Calculations on Ru2O2F5 (space group P-1) with a learned potential, on slabs that it relaxed and DFT didn't yield a mean surface energy of the equilibrium shape, from slabs that a learned potential relaxed and DFT didn't of 0.45 J/m², a share of the equilibrium shape on its main form of face, from slabs that a learned potential relaxed and DFT didn't of 24 %, a flatness of the equilibrium shape, from slabs that a learned potential relaxed and DFT didn't of 1.11, an elongation of the equilibrium shape, from slabs that a learned potential relaxed and DFT didn't of 1.34 and a sphericity of the equilibrium shape, from slabs that a learned potential relaxed and DFT didn't of 0.90.

Calculations on the (221) OsTeS surface (space group P213) with r2SCAN meta-GGA (remark: may be polar) yield a surface energy of 1.32 J/m2.

Experiment gives InCl (P213) a formation enthalpy of -186 kJ/mol (298 K). Calculations on indium monochloride (space group Cmcm) with optB86b-vdW yield a formation energy of -0.98 eV/atom.

Calculations on TcSi22O44(SO4) (space group C2) with r2SCAN meta-GGA (remark: the magnetic order is undecided) yield a magnetic moment of 0.04 μB/atom.

Calculations on MgIrIn (space group Fddd) with r²SCAN+rVV10 yield an elongation of the equilibrium shape of 1.03, a flatness of the equilibrium shape of 1.05, a share of the equilibrium shape on its main form of face of 30 %, a mean surface energy of the equilibrium shape of 1.37 J/m², a formation energy of a 5 nm particle of -0.115 eV per atom and a sphericity of the equilibrium shape of 0.95.

With r²SCAN for the defects, against the other code's G0W0 band edges, we obtain for MgSi2B12 (space group Cmc21) a p-type doping limit above G0W0's valence-band top of 1.00 eV and a n-type doping limit below G0W0's conduction-band bottom of 1.06 eV.

With r²SCAN+rVV10, we obtain for Cs6SbTe5O11F7 (space group P-1) a density of 4.81 g/cm³, an energy above competing phases of 18 meV/atom and a cohesive energy of 3.85 eV/atom.

Calculations on TiV2WO10 (space group P21) with r²SCAN+U yield a bulk modulus of 41 GPa.

With r²SCAN+rVV10, we obtain for ordered SiSe1.5S0.5 (space group P21) a volume of 25.9 Å³/atom.

With DFT (PBEsol), we obtain for Li6Sr2PbO6 (space group R-3) a calculated least direct gap of 3.29 eV.

With r2SCAN meta-GGA, we obtain for Ru2TaSi (space group Fm-3m) a formation energy of -0.52 eV/atom.

Calculations on Hf2Bi (space group I4/mmm) with r²SCAN+rVV10 yield a density of 13.66 g/cm³, an energy above competing phases of 77 meV/atom, a cohesive energy of 5.47 eV/atom and a states at Fermi level of 0.74 per eV per atom.

Calculations on Sr4Ce4O11(O2) (space group P1) with r2SCAN meta-GGA yield a density of 5.69 g/cm³, an energy above competing phases of 51 meV/atom and a cohesive energy of 6.10 eV/atom.

With r2SCAN meta-GGA, we obtain for ilmenite TiSnO3 a shear modulus of 24 GPa and a Young's modulus of 57 GPa.

With r²SCAN+rVV10, we obtain for the (100) Li4CuGa2SbS8 surface (space group Pc) a surface energy of 0.53 J/m2.

Calculations on Rb8Al8O15(O2) (space group P1) with r2SCAN meta-GGA yield a density of 3.81 g/cm³, an energy above competing phases of 32 meV/atom and a cohesive energy of 5.19 eV/atom.

With r2SCAN meta-GGA, we obtain for the (100) half-Heusler yttrium platinum antimonide surface a semilocal ionisation energy of 3.89 eV and a semilocal electron affinity of 3.43 eV.

Calculations on YNiGe (space group I41md) with r2SCAN meta-GGA yield a magnetic moment of 0.00 μB/atom.

Calculations on Cu7Zr16N16Se12 (space group R3m) with r2SCAN meta-GGA yield a magnetic moment of 0.00 μB/atom.

Calculations on Sc2Zr3C5 (space group R-3m) with r2SCAN meta-GGA yield a formation energy of -0.73 eV/atom.

With r2SCAN meta-GGA, we obtain for the (21-30) strontium monoxide surface (space group P63/mmc) a surface energy of 1.01 J/m2.

With r2SCAN meta-GGA, we obtain for Ag8InAl6TcF32 (space group P-1) a bulk modulus of 57 GPa.

Calculations on Hf2Pt2AlSb (space group P-4m2) with r2SCAN meta-GGA yield a formation energy of -1.10 eV/atom.

With r2SCAN meta-GGA, we obtain for KC2Sb (space group Cmcm) a formation energy of -0.25 eV/atom.

Calculations on the (100) B5C2N5 surface (space group Pmma) with r2SCAN meta-GGA yield a surface energy of 0.05 J/m2.

With r²SCAN0, we obtain for Ca7SnTe8F48 (space group R3m) a formation energy of -2.83 eV/atom.

Calculations on the (110) surface of AgCuCdGeSe4 (space group I-4) with r²SCAN+rVV10 yield a surface energy of 0.64 J/m2.

With r2SCAN meta-GGA, we obtain for Si4N5 (space group C2/m) a magnetic moment of 0.00 μB/atom.

With band alignment in G0W0 (on r²SCAN's bands), we obtain for the (100) LiAsTeO6 surface (space group P42nm) an ionisation energy by G0W0 of 10.02 eV and an electron affinity by G0W0 of 6.66 eV.

With RPBE, we obtain for the (0001) Fe2Pd7 surface (space group P-31m) (slab: large) an adsorption energy of O by RPBE of 1.94 eV.

Calculations on Na2Al2Si2Te2Se5S (space group P-1) with r²SCAN+rVV10 yield a bulk modulus of 21 GPa.

Calculations on ordered MgSe0.2S0.8 (space group R3m) with r2SCAN meta-GGA yield a volume of 18.2 Å³/atom.